Computed values

Calculations on a neutral tungsten self-interstitial in W$_{2}$S$_{3}$Se (#7) (relative to the pure elements, supercell of 48 atoms) with r2SCAN+D3(BJ)-ATM yield an energy of formation of 5.12 eV.
Calculations on a (11-20) film of Ag$_{3}$Al (around 9 angstroms thick, outermost silver swapped out for zinc) with DFT-PBEsol (remark: doubtful) yield a density of states N(E) averaged over approximately E$_{F}$ ± 0.2 eV of 0.209 states/eV per atom.